Formula; Symmetry; Functional; Calculated density [g/cm³]; Energy relative to the most stable decomposition products [meV/atom]
Al8 In3 P12 Tm1; P1, triclinic; DFT-r2SCAN; 3.41; 73